First-principles data

[HSE06-D3(BJ)//r2SCAN+rVV10] β-Si3N4(0001) (NH2: 6.0 nm⁻², NH: 6.0 nm⁻²), etch step (*N)2(*NH)Si(OH) + H2O(g) → (*N)2Si(OH)2···*NH2 (H2O adding across the Si-N back bond (to *NH)), in-plane cell area of 1.50 nm² (remark: r2SCAN+rVV10 missed its lab check on barriers): activation energy from the adsorbed state = 2.09 eV, transition-state energy relative to the separated reactants = 1.56 eV, reverse activation energy = 0.49 eV
[rev-vdW-DF2//r2SCAN+rVV10] low-quartz SiO2 (0001) surface covered with geminal silanols at 9.7 OH groups per nm², etch step (*O)2SiF2 + SF4(g) → (*O)SiF3 + *OSF3 (SF4 breaking the Si-O back bond), in-plane cell area of 1.44 nm² (remark: r2SCAN+rVV10 missed its lab check on barriers): activation energy from the adsorbed state = 2.35 eV, transition-state energy relative to the separated reactants = 1.82 eV, reverse activation energy = 0.26 eV
[HSE06-D3(BJ)//r2SCAN+rVV10] fluorinated monoclinic HfO2(-111) surface at a F coverage of 18.3 nm⁻², ligand transfer F* + SOCl2 → Cl* + SOFCl, which hands Cl to a top Hf atom (originally bonded to 5 F and 3 O), cell area 1.31 nm² (remark: r2SCAN+rVV10 missed its lab check on barriers; a higher saddle may lie on the way; other bonds change too; the barrier may be largely the molecule's release from another site; the starting site has a lower form; the surface is metastable, as it has a lower form): activation energy from the adsorbed state = 0.98 eV, transition-state energy relative to the separated reactants = 0.15 eV, reverse reaction barrier with the products still adsorbed = 0.12 eV, effective barrier including desorption, defined as the largest rise from any state to a later state = 1.08 eV
[r2SCAN+rVV10] Cl-terminated Si(001)-(2×1) under +1.5% in-plane strain, reaction SiH4(g) + Cl* → H* + SiH3Cl(g) (exchange with a surface group; the two bonds swap partners) at a surface Si atom, surface supercell of 2.44 nm² (remark: not checked against measurements): activation energy from the adsorbed state = 1.52 eV, transition-state energy relative to the separated reactants = 1.39 eV, reverse activation barrier measured from the adsorbed final state = 1.41 eV, energetic span of the reaction path, desorption included (largest rise from any state to a later one) = 1.52 eV
[rev-vdW-DF2//r2SCAN+rVV10] clean Cu(100), reaction SiMe3(NMe2) → SiMe3* + NMe2* (dissociative adsorption), surface supercell of 1.01 nm² (remark: r2SCAN+rVV10 missed its lab check on barriers; a lower path may exist): activation energy from the adsorbed state = 1.74 eV, transition-state energy relative to the separated reactants = 0.98 eV, reverse activation energy = 1.33 eV, overall barrier height, largest energy difference between any state and a later, higher one = 1.74 eV
[ωB97M-V//r2SCAN+rVV10 with a CCSD(T) cluster correction] Si0.5Ge0.5(100)(2×1) with one H per dimer atom, etch step (*Ge)Ge(OH)3 + H2O(g) + H2O(g) → *GeH + Ge(OH)4(g) + H2O(g) (H2O breaking the last Ge-Ge back bond, with a second H2O as the proton's relay; once the site has reacted with 2 H2O), cell area 1.22 nm² (remark: r2SCAN+rVV10 missed its lab check on barriers; a higher saddle may lie on the way; a lower path may exist; one random arrangement of the alloy): activation energy from the adsorbed state = 2.04 eV, transition-state energy relative to the separated reactants = 1.13 eV, reverse reaction barrier with the products still adsorbed = 1.81 eV
[RPBE//r2SCAN+rVV10] amorphous Al2O3 with 7.2 F per nm², ligand transfer F* + SiCl3(CH3) → Cl* + SiFCl2(CH3), which hands Cl to a top Al atom (originally bonded to 2 O and 2 F), 1.11 nm² cell (remark: r2SCAN+rVV10 missed its lab check on barriers; one patch of a glass that a learned potential made; the barrier may be largely the molecule's release from another site; the surface is metastable, as it has a lower form): activation energy from the adsorbed state = 0.70 eV, transition-state energy relative to the separated reactants = 0.81 eV, reverse reaction barrier with the products still adsorbed = 0.74 eV, effective barrier including desorption, defined as the largest rise from any state to a later state = 0.81 eV
[r2SCAN+rVV10] amorphous InGaZnO4 with 6.9 OH per nm², reaction O-TiCl3* + H2O → O-TiCl2(OH)* + HCl (co-reactant's ligand exchange; following O-H* + TiCl4 → O-TiCl3* + HCl; the grafted Ti is bonded to one O and one OH of the surface), 1.16 nm² cell (remark: this method missed its lab check on barriers; one patch of a glass that a learned potential made): activation energy from the adsorbed state = 0.67 eV, transition-state energy relative to the separated reactants = -0.22 eV, reverse activation barrier measured from the adsorbed final state = 0.19 eV, energetic span of the reaction path, desorption included (largest rise from any state to a later one) = 0.89 eV